Task: estimate the PBE0-D3(BJ) result for gaseous [ZnClI]2.
Answer: electric dipole moment 0.01 D, energy of the highest-lying occupied molecular orbital -7.74 eV, calculated HOMO-LUMO separation 5.83 eV, E_ZPE 12.0 kJ mol⁻¹, S°_298 446 J/(mol K) and harmonic vibrational frequency of the most intense IR band 316 cm-1

Task: estimate the transition-state theory on rev-vdW-DF2//r²SCAN+rVV10 result for the reaction SiH3(nBu) → C4H11Si* + H* (by C-H scission; SiH3(nBu) = butylsilane) on bare Cu(111) (0.88 nm² cell, gas at 10 Pa) (remark: this method missed its lab check on sticking probabilities; assumes that the H is carried off; with estimated vibrations).
Answer: log10(net TOF / s⁻¹) at 150 °C, without competing reactions -8.4, log10(net TOF / s⁻¹) at 250 °C, without competing reactions -7.0, log10(net TOF / s⁻¹) at 350 °C, without competing reactions -6.1 and log10(net TOF / s⁻¹) at 450 °C, without competing reactions -5.3

Task: estimate the TASK on r²SCAN geometries result for the P-4m2 phase of Si3Ge in which aluminum substitutes for 4.17% of the silicon atoms (1.5×10²¹ dopants per cm³) (ordered alloy, periodic array of neutral dopants, site beside 2 Si and 2 Ge, at the undoped r2SCAN lattice, site symmetry mm2, no spin-orbit coupling) (remark: not checked against measurements; another form is close in energy, and other methods may prefer it).
Answer: energy of the conduction valley at 0.33 of the way from Γ to Z relative to the band edge (undoped host) 0.254 eV and change on doping in the energy of the conduction valley at 0.33 of the way from Γ to Z relative to the band edge 0.007 eV

Q: What does HSE give for N on O's site next to interstitial H in wurtzite ZnO (space group P63mc) (in its lowest form at each charge) (remark: not checked against measurements)?
A: The relaxation volume in charge state 0 is 3.0 Å³, the dE_f/dε for biaxial strain in the (001) plane, tension positive, q = 0 is -3 meV/%, the lowest slope of formation energy vs. tensile strain among defect orientations, uniaxial stress along [100], charge 0 is -28 meV/% and the dE_f/dε for uniaxial stress ∥ [100] (ε > 0 in tension, q = 0, max. over orientations) is 13 meV/%.

Q: What does DFT-LDA give for La-doped antipolar orthorhombic Pbca Hf0.5Zr0.5O2 with 6.25% La on the cation sites and 1.56% charge-compensating O vacancies on the O sites (clamped to the polar phase's (001) plane at -1% biaxial strain, in its own lowest orientation, one quasi-random Hf15Zr15La2O63 cell) (remark: not checked against measurements)?
A: The ΔE relative to the polar Pca2_1 film is -13.7 meV per formula unit.

Q: What does HISS give for oxygen vacancy in 2:3:1 amorphous In-Ga-Zn oxide (In:Ga:Zn cation ratio) (mean over samples) (remark: a learned potential made the glass; not checked against measurements)?
A: The long-range diffusion barrier relative to the most stable site, q = +2 is 1.65 eV.

Task: estimate the RPBE//rev-vdW-DF2 result for BH2Cl adsorbed on W(110) (remark: the same calculation in rev-vdW-DF2 missed its lab check on binding energies).
Answer: harmonic free energy of adsorption at 10 Pa and 200 °C -0.84 eV, harmonic free energy of adsorption at 10 Pa and 300 °C -0.57 eV and harmonic free energy of adsorption at 10 Pa and 400 °C -0.31 eV

Task: estimate the rev-vdW-DF2 result for an overlayer of (CH3)3CN on the N-terminated (10-11) surface of ε-TaN (1.96 nm² cell) (remark: not checked against measurements; a forced packing, past saturation).
Answer: ΔEf per adsorbate at θ = 4.1 nm⁻² (ref. CH4(g), NH3(g), H2(g)) 1.56 eV